- In-site Sn near the a-HfO2/a-In2O3 interface, depth in a-In2O3 = 3.0 Å, relative to interface 1: r2SCAN (remark: one site in one model; a metastable level in HSE06; the glass itself may hold the carrier; includes a wider rearrangement of the stack; the same calculation in HSE06 missed its lab check) +3/+2 trap level above the valence band edge of amorphous In2O3 0.93 eV